Calculated properties

| compound | symmetry | case | method | remark | result |
|---|---|---|---|---|---|
| GaInSc$_4$N$_6$ | P2/m | - | PET-OMat-S (machine-learned potential) | - | lowest optical phonon at the zone centre (negative if imaginary) 78.96 cm⁻¹ |
| ZrSnNa$_2$Se$_4$ | P2/m | - | r²SCAN | - | lattice constant a 7.191 Å; lattice constant b 4.031 Å; lattice constant c 7.243 Å; density 4.762 g/cm³; mean distance to the nearest neighbour 2.818 Å; β of the conventional cell 108.3 ° |
| In$_4$NiCuCa$_2$ | Amm2 | - | optB88-vdW | doubtful: it includes the strain energy of another functional's geometry | formation energy -0.38 eV per atom |
| PtAg | P63/mmc | - | DFT-LDA | - | volume 15.2 Å³ per atom |
| ordered Hf$_{0.25}$Zr$_{0.75}$Ga | Cm | - | r²SCAN | - | lowest optical phonon at the zone centre (negative if imaginary) 74.06 cm⁻¹ |
| TaHfTiGe$_6$ | P2 | - | r²SCAN | - | lattice constant a 4.980 Å; lattice constant b 6.852 Å; lattice constant c 4.989 Å; density 9.474 g/cm³; mean distance to the nearest neighbour 2.676 Å; β of the conventional cell 119.8 ° |
| Bi$_2$ZrCa | R$\bar{3}$m | -2.4% uniaxial strain parallel to [1$\bar{1}$00] | GGA-PBEsol | - | volume 28.6 Å³ per atom |
| MnSr$_2$O$_2$Cl$_2$ | I4/mmm | +0.8% uniaxial strain parallel to [001] | GGA-PBEsol | - | lowest optical phonon at the zone centre (negative if imaginary) 84.99 cm⁻¹ |
| BaCuSn | Imm2 | - | r²SCAN | - | calculated band gap 0.00 eV |
| CoRhLaCa | Amm2 | - | r²SCAN | doubtful: it relaxed to a cell whose proportions differ from the given one's by over 8%; without LO-TO splitting | highest zone-center phonon frequency 221 cm⁻¹ |
| HgV$_3$ | Pm$\bar{3}$n | - | SevenNet-0 (machine-learned potential) | - | bulk modulus 165 GPa |
| RuVGe | P$\bar{6}$m2 | - | PET-MAD-S 1.6 (machine-learned potential) | without LO-TO splitting | highest zone-center phonon frequency 280 cm⁻¹ |